Si(100)-(2×1), with one OH and one H on each dimer, and every OH on the same side of the row, surface O atom (bonded to H and Si, and to Hf of the adsorbate; 0.1 Å below the adsorbate-free surface's top heavy atom) beside intact adsorbed Hf(OMe)4, coverage 0.85 per nm² / r2SCAN on r2SCAN+rVV10 geometries / ground-state partial charge on O from Bader analysis -1.46 e / Bader charge of O with the core hole (hole charge included) -1.09 e
InGaZnO₄ (space group P2/m), oxygen divacancy (VO–VO), Ga and Zn ordered in rows, charge +2, on the O site with 1 Zn at 1.98 Å and 3 In at 2.15 to 2.17 Å, atom: O with 2 Ga at 1.89 to 1.93 Å and 2 Zn at 2.04 to 2.09 Å, 4.3 Å from the defect / r²SCAN (remark: the vacancy's electrons may be shared out unevenly) / ground-state q_Bader(O) -1.30 e / change in O Bader charge relative to the perfect crystal 0.00 e